| compound | space group | system | functional | remark | result |
|---|---|---|---|---|---|
| C₄H₈N₃O₄As | P1, #1 | - | rVV10 | - | lowest optical phonon at the zone centre (negative if imaginary) 60.65 cm⁻¹ |
| Pt6AgAu | P4/mmm | - | WC | - | density of states within about 0.2 eV of the Fermi level 0.942 states/eV per atom |
| NiAgSn₆ | P3̄, #147 | - | DFT (LDA) | doubtful: it includes the strain energy of another functional's geometry | energy of formation 0.11 eV/atom |
| Zr5Ni2Pt | P-4m2 | - | DFT-PBEsol | - | energy of formation -0.34 eV/atom |
| NiAuSn₈ | C222, #21 | - | DFT-r2SCAN | - | density of states within about 0.2 eV of the Fermi level 0.373 states/eV per atom |
| Ag₂MnTeO₆ | R3, #146 | - | LAK | - | largest spin moment on one atom 2.929 μB |
| YGe₃ | Cmcm, #63 | +1% (100) biaxial strain | DFT-HSE06 | - | density of states within about 0.2 eV of the Fermi level 0.294 states/eV per atom; energy relative to the unstrained cell 1.958 meV/atom; mean in-plane stress, positive in tension 1.377 GPa |
| Cs₆TaNbSe₈ | P4̄3m, #215 | - | HLE17 | - | hole mass (harmonic mean over directions) 2.347 m_e |
| Pb₃ZrTiSnO₉ | Cm, #8 | -1% (010) biaxial strain | DFT-PBEsol | - | hole mass (harmonic mean over directions) 0.666 m_e; energy relative to the unstrained cell 2.098 meV/atom; mean in-plane stress, positive in tension -2.210 GPa |
| PdCo₂Pt₅Ni₂ | P2/m, #10 | - | DFT-r2SCAN | - | net moment 0.80 μB/atom |
| Sn₂TiGe₃Se₁₂ | P1, #1 | - | DFT (LDA) | - | computed band gap 0.82 eV |
| La₂Fe₁₇ | R3̄m, #166 | -1% (0001) biaxial strain | DFT-PBEsol | - | density of states within about 0.4 eV of the Fermi level 1.424 states/eV per atom; spin polarisation near the Fermi level -4.06 %; largest spin moment on one atom 2.407 μB; energy relative to the unstrained cell 1.637 meV/atom; mean in-plane stress, positive in tension -1.968 GPa |
| cadmium dibromide | - | two-dimensional crystal | DFT (LDA) | - | energy of formation -1.14 eV/atom |
| Sr₆AsP₂At₃ | C2/m, #12 | C2/m atomic arrangement with 67% mixed pairs | HSEsol | - | computed band gap 2.19 eV |
| TaWNiAl | F-43m | - | DFT-HSE06 | - | computed band gap 0.00 eV |
| Gd₂NiAl₄Si₂ | I4/mmm, #139 | - | DFT-PBEsol | - | volume 17.8 Å³/atom |
| Ta₃Ru₃GeSi₂ | P6̄2m, #189 | - | SCAN+rVV10 | - | computed band gap 0.00 eV |
| SnSb₂Se₂Te₂ | Imm2, #44 | - | GAM | doubtful: it includes the strain energy of another functional's geometry | energy of formation -0.01 eV/atom |
| Re₅Ga | Cmmm, #65 | - | MACE-MPA-0 (machine-learned potential) | without LO-TO splitting | top optical phonon 176 cm-1 |
| AgYS₂ | R3m, #160 | - | PET-MAD-S 1.6 (machine-learned potential) | - | volume 23.7 Å³/atom |
| In₇P₄As₃ | R3m, #160 | R3m atomic arrangement with 29% mixed pairs | GW (G0W0@r2SCAN) | - | computed band gap 0.76 eV |
| MnCo₂Fe₉ | P4/mmm, #123 | - | DFT-PBEsol | doubtful | energy of formation 0.02 eV/atom |
| BaLi₂HfSe₄ | I4̄2m, #121 | - | DFT-PBEsol | without LO-TO splitting | top optical phonon 306 cm-1 |
| KTlInTiCl6 | R3 | -1% biaxial strain in the (11-20) plane | DFT-HSE06 | - | largest spin moment on one atom 0.877 μB; energy relative to the unstrained cell -0.320 meV/atom; mean in-plane stress, positive in tension -0.221 GPa |
| LiCd₂GaS₄ | I4̄, #82 | +4.5% (001) biaxial strain, out-of-plane dimension fixed | GLLB-SC | - | mean electron mass 0.24 m_e |
| Ni3AuSe | Pm-3m | - | PBEsol+DMFT | - | computed band gap 0.00 eV |
| carbon dioxide | P4₂/mnm, #136 | P = 0.5 GPa | rVV10 | - | computed band gap 6.24 eV |
| Sc₂VPO₈ | I4̄m2, #119 | P = 6 GPa | AM05 | - | mean electron mass 1.42 m_e |
| Ga₄AlP₅ | R3m, #160 | +1.6% (0001) biaxial strain | GFN1-xTB (tight binding) | - | energy relative to the unstrained cell 5.178 meV/atom; mean in-plane stress, positive in tension 2.270 GPa |
| Ti₅Ir | P4/mmm, #123 | - | r2SCAN+D3(BJ)-ATM | - | energy of formation -0.34 eV/atom |
| xenon | Fm3̄m, #225 | - | rVV10 | - | volume 54.4 Å³/atom |
| ZnGa₂S₂TeSe | P1, #1 | - | SCAN+rVV10 | - | median energy of the optical transitions 5.391 eV |